crystal & symmetry & case & theory & remark & result \\
\hline
CdCoF₅ & No. 71 & - & HSE & - & lattice parameter a 3.826 Å; b lattice parameter 6.549 Å; c lattice constant 8.052 Å; mass density 4.384 g/cm3; average nearest-neighbor distance 1.931 Å; shortest center-to-vertex distance in the Co coordination polyhedron 1.832 Å \\
CaSbTe₂F & No. 129 & - & PET-MAD-S 1.6+D3(BJ) (machine-learned potential) & - & C11 89.36 GPa; C12 44.91 GPa; C13 25.68 GPa; C33 63.32 GPa; C44 -3.49 GPa \\
Ba3Mn2FeO9 & P3m1 & +0.75% biaxial strain in the (0001) plane & r²SCAN & - & net magnetic moment μ 0.27 μB/atom \\
α-nickel(II) molybdate & - & - & HISS & doubtful & average electron effective mass 3.66 m_0 \\
WRu₂Zn & No. 225 & - & vdW-DF3-opt1 & - & E_f -0.12 eV/atom \\
TiPtAu & No. 107 & - & GGA-PBEsol & - & mass density 15.32 g/cm3; average nearest-neighbor distance 2.693 Å; lattice parameter a 3.341 Å; c lattice constant 8.546 Å; average of the 10 shortest interatomic distances from the Pt site 2.773 Å \\
Ir₇Ag & No. 42 & - & GGA-PBEsol & - & density of electronic states g(E) within roughly 0.2 eV on either side of the Fermi level 1.100 states/eV per atom \\
Ga₂STe₂ & No. 12 & - & LDA & - & average electron effective mass 0.28 m_0 \\